DFT results

## OH-terminated α-cristobalite SiO2(101) with 4.9 single Si-OH groups per nm², band of the wag of CH2 bonded to two C (mixed with the bend of CH bonded to two C and Ru; the higher in wavenumber of 2 such; one mode per cell) at the reacting site after the step Ru(chd)(CO)3 → Ru(chd)(CO)2* + CO (chd = 1,3-cyclohexadiene), 1.6 nm² supercell
r²SCAN+rVV10 results
remark: the product may have lower forms
contribution of the assigned motion to the band: 60 %

## bixbyite Y2O3(111) fluorinated to 3.1 bridge-bonded F atoms nm⁻², surface Y atom (bonded to 5 O, and to 2 O of the adsorbate; 1.4 Å below the adsorbate-free surface's top heavy atom) beside reacted hexafluoroacetylacetone (enol) (split into C5HF6O2 (on Y) and H (on O)), coverage = 0.52/nm2
PBEsol ΔSCF on r²SCAN+rVV10 geometries results
remark: its lab check passed, but had no case like this; other products may be lower; less sure for a transition metal in a compound
yttrium 3d5/2 core-electron binding energy shift (ΔCEBE) from the same level in the substrate: 0.50 eV

## Pd at the Σ7 (0001) twist grain boundary in hcp Ru, substituting on the most compressed Ru site, one solute atom per 1.33 nm²
r²SCAN results
remark: this method missed its lab check
segregation energy relative to a substitutional site in bulk Ru (negative = favorable segregation): -0.01 eV

## acetic acid adsorbed on bare Re(0001), coverage 0.95 per nm², intact
r²SCAN+rVV10 results
remark: at best metastable, as a reacted form is lower in r2SCAN+rVV10
deformation energy of the surface: 0.09 eV
adsorbate strain energy (distortion/interaction analysis): 0.14 eV
adsorbate-surface interaction energy E_int at the adsorbed geometry: -1.34 eV
E_ads,nl (nonlocal dispersion part of the adsorption energy): -0.31 eV

## reaction intermediate for oxidation of the Ge-Si bond in GeH2(OH)-SiH3 (SiGe cluster) by aqueous ClO⁻, 3 further explicit waters, etchant at 1 mol/L, multistep oxidation; at this point: adduct
ωB97M-V/SMD//B3LYP-D4 results
Wiberg bond order between the central Ge and the leaving Si: 0.95
intrinsic atomic orbital (IAO) charge on the Ge center: 0.64 e
IAO-derived partial atomic charge on the Si being displaced: 0.39 e

## isolated Zr adatom on the clean (010) surface of NiSi (space group Pnma, shortest axis b)
RPBE results
remark: the same calculation in r2SCAN+rVV10 missed its lab check on barriers; the adatom is metastable, as it's lower once it enters or rearranges the surface; it may sink or react before it hops; the thin slab distorts; the surface is metastable, as it has a lower form
adatom migration barrier for hopping in the most favourable direction: 1.654 eV

## Si2N2O on (001)-oriented Si, Si atom (bonded to 1 O at 1.66 Å and 3 Si at 2.41 to 2.47 Å; 1.4 Å from the defect's centre; 0.6 Å into the Si from the interface) at an O vacancy (charge 0; 0.1 Å into the Si from the interface) in a stack
PBEsol ΔSCF on HSE06 geometries results
remark: atoms' shifts narrowly missed their lab check; one small model of the interface; the frozen core made Si's shifts 12% too large in test molecules
ΔEB(Si 2p) referenced to the mean EB inside the Si without the defect: 1.39 eV
initial-state component of the Si 2p binding-energy shift, referenced to the average peak position inside the pristine silicon: 1.05 eV
final-state relaxation part of the Si 2p chemical shift vs. the average line inside defect-free silicon: 0.34 eV

## wurtzite OZn [P63mc, #186], Na_Zn-Ag_Zn pair, charge 0, spin 1, about Cs symmetry, nucleus: O with 3 Zn at 1.96 to 1.97 Å and 1 Ag at 2.13 Å, 2.13 Å from the atom with the most spin
HSE06 results
isotropic ¹⁷O hyperfine constant A_iso: -2.82 MHz
uniaxial hyperfine constant b of the oxygen-17 nucleus (A∥ = a + 2b): 3.97 MHz
oxygen-17 quadrupole coupling constant (QCC): 1.58 MHz
asymmetry parameter η: 0.38
spin-up minus spin-down electron count in the atom's Voronoi cell: 0.081 electrons
s-orbital spin population in the atom's PAW sphere: 0.001 electrons

## hafnium zirconium oxide (HfZrO4) [Pc, #7], Si_Hf-C_O pair, polar orthorhombic phase, Hf and Zr in alternate (001) planes, charge +1, spin 1/2, on the O site with 2 Hf and 1 Zr at a mean 2.11 Å, about C1 symmetry, nucleus: Si with 3 O at 1.65 to 1.70 Å and 1 C at 1.85 Å, part of the defect, 1.85 Å from the atom with the most spin
HSE06 results
remark: the isotropic part lacks core polarization
²⁹Si principal hyperfine coupling constant (smallest in magnitude): 39.4 MHz
intermediate-magnitude principal value of the ²⁹Si hyperfine tensor: 47.4 MHz
largest-magnitude principal value of the ²⁹Si hyperfine tensor: 49.2 MHz

## the reaction Ta(CH3)3Cl2* → Ta(CH2)(CH3)2Cl2* + H* on Al-terminated Al3Ta(110) precovered with 17.2 Al per nm², 1.4 nm² cell
rev-vdW-DF2 results
remark: the barrier may be too high, as the path starts above the reactants' lowest state; a lower path, on which other bonds change too, may exist
C-H bond length in the transition state (breaking bond): 1.62 angstrom
magnitude of the TS imaginary frequency with the slab atoms held fixed: 1040 cm⁻¹
net Bader charge of the adsorbate at the transition state: -1.54 e
zero-point energy correction to the forward activation energy: -0.18 eV

## clean GaAs(110), Cl atom (bonded to Ti; one of 2 alike) of intact adsorbed TiCl4, coverage = 0.74/nm2
PBEsol ΔSCF on r²SCAN+rVV10 geometries results
remark: not checked against measurements
Cl 2p3/2 binding energy shift relative to Cl bonded to Ti in gas-phase TiCl4: -2.79 eV

## AlAs (space group F-43m) doped with 6.8×10²⁰ cm⁻³ Ge occupying 3.12% of the As sublattice, neutral dopants in a periodic supercell, undoped r2SCAN lattice parameters, without SOC
HSE06 on r²SCAN geometries results
remark: not checked against measurements
shift due to doping of the lowest-energy minority-spin level arising from the splitting of the valence band maximum (VBM): -0.358 eV
spectral weight of the lowest sublevel of the split VB edge for minority spin: 24 %
doping-induced energy shift of the second-lowest VBM sublevel, minority spin: 0.278 eV
VBM spectral weight in the second lowest of its split levels (minority spin): 75 %

## HMe-amd adsorbed on Al-terminated NiAl(100), HMe-amd: N,N'-dimethylacetamidine
rev-vdW-DF2 results
remark: this method missed its lab check on binding energies
adsorption Gibbs free energy ΔG_ads(T, p) at T = 200 °C and p = 10 Pa, harmonic approximation: -1.60 eV
adsorption Gibbs free energy ΔG_ads(T, p) at T = 300 °C and p = 10 Pa, harmonic approximation: -1.28 eV
adsorption Gibbs free energy ΔG_ads(T, p) at T = 400 °C and p = 10 Pa, harmonic approximation: -0.95 eV

## 4H-CSi, P_Si-C_Si pair, charge-state-specific ground-state geometry
HSE06 results
remark: a charge isn't stable at this strain; not checked against measurements
CTL (+1/-1) referenced to the valence band edge, -2% in-plane biaxial strain on (001): 3.100 eV

## wurtzite GaN [P63mc], S on N's site next to interstitial F, charge 0, Cs symmetry, atom: the defect's F, with 3 Ga, 5 N and 1 S as neighbours
r²SCAN results
ωE (stiffest axis, all other atoms clamped): 465 cm⁻¹
Einstein wavenumber along the intermediate principal axis (all other atoms fixed): 455 cm⁻¹
single-atom vibrational frequency in the softest direction with all other atoms frozen: 397 cm⁻¹

## monoclinic O2Zr [P21/c, #14], point defect Pt_Zr, charge -1, spin 1/2, about C1 symmetry, nucleus: Zr with 7 O at 1.99 to 2.32 Å, 3.97 Å from the atom with the most spin
PBEsol on HSE06 geometries results
remark: not checked against measurements; this charge is never the stable one
quadrupolar coupling constant of ⁹¹Zr: -31.1 MHz

## rock-salt TaC [Fm-3m], N migration by the vacancy mechanism, path: the lowest for long-range travel, on C's site, paired with a vacancy of C
PBEsol results
remark: a rival form or path lies close; not checked against measurements
migration energy Em at ΔV/V0 = -1.5% (hydrostatic): 3.960 eV
migration energy Em at ΔV/V0 = +1.5% (hydrostatic): 3.580 eV
activation energy for migration in the most favorable orientation, (001) biaxial strain of -2%: 3.941 eV
activation energy for migration in the most favorable orientation, (001) biaxial strain of +2%: 3.058 eV
minimum hopping barrier among orientations at ε = -1% under uniaxial stress σ ∥ [100]: 3.743 eV
minimum hopping barrier among orientations at ε = +1% under uniaxial stress σ ∥ [100]: 3.605 eV

## clean MgO(100) surface, one impact of a neutral 15 eV Ar atom, incident along the normal, on a line that passes 1.09 Å from O at the top and 1.11 Å from Mg at the top, slab at 0 K
r²SCAN molecular dynamics results
remark: not checked against measurements; the total energy wasn't well conserved; one trajectory, not a mean
final kinetic energy of the scattered Ar atom: 4.01 eV
retained energy fraction of reflected Ar: 26.7 %

## Cl abstraction from adsorbed SiClOC(CH3)(CHC(CH3)(O)) to give adsorbed SiOC(CH3)(CHC(CH3)(O)) and adsorbed Cl on the Sc/Si-terminated ScSi(010) surface (axes c < a < b)
r²SCAN+rVV10//rev-vdW-DF2 results
remark: the same calculation in rev-vdW-DF2 missed its lab check
forward activation barrier from the adsorbed reactant: 0.06 eV

## bare Mo(110), surface Mo atom (bonded to H and 10 Mo, and to Si of the adsorbate; level with the adsorbate-free surface's top heavy atom; one of 2 alike) beside reacted SiH2(NHtBu)2 (split into C8H21N2Si (on Mo) and H (on Mo)), coverage 0.65 per nm²
r²SCAN+rVV10 results
remark: other products may be lower
internuclear distance of the molybdenum-hydrogen bond: 1.83 angstrom
min. Mo-Mo bond distance: 2.65 angstrom
longest Mo–Mo bond length: 3.22 angstrom
interatomic distance of the Mo-Si bond (substrate to adsorbate): 2.51 angstrom

## Y-doped polar orthorhombic HfO2 (Pca2₁) with Y on 6.25% of cation sites and charge-compensating vacancies on 1.56% of O sites, film orientation (001), biaxial strain +1%, one Hf30Y2O63 SQS, switching path: uniform, via tetragonal
r²SCAN+rVV10 results
remark: the tetragonal structure is no minimum here, so the path may pass by others
V/N_cation at the transition state: 33.96 Å³
theoretical band gap (at the transition state): 4.2 eV

## a single Pd adatom on Zn(0001)
transition-state theory on r²SCAN+rVV10 results
remark: this method missed its lab check on barriers; only a scale, as the barrier is under 3 kT
site-to-site jump frequency per path along the easiest direction at 25 °C: 1.9e+11 s⁻¹
site-to-site jump frequency per path along the easiest direction at 100 °C: 3.1e+11 s⁻¹
site-to-site jump frequency per path along the easiest direction at 250 °C: 5.4e+11 s⁻¹
site-to-site jump frequency per path along the easiest direction at 400 °C: 7.3e+11 s⁻¹

## the first transition state in the aqueous cleavage of the Si-C bond of Si(OH)3-CH2SiH3 (a cluster model of SiC or SiCO) by water, 6 further explicit waters, in pure water, associative path; at this point: Si-O forms
ωB97M-V/SMD//B3LYP-D4 results
Wiberg bond order between the central Si and the leaving C: 0.78
intrinsic atomic orbital (IAO) charge on the Si center: 1.81 e
IAO-derived partial atomic charge on the C being displaced: -1.12 e
WBI of the forming Si–O bond: 0.17

## diamond cubic Si [Fd-3m], Bi on Si's site, charge 0, spin 1/2, about Td symmetry
r²SCAN on HSE06 geometries results
remark: the cell is far too small for this state
summed spin population Σρ(Bi): 0.00 electrons
summed spin population Σρ(Si): 1.00 electrons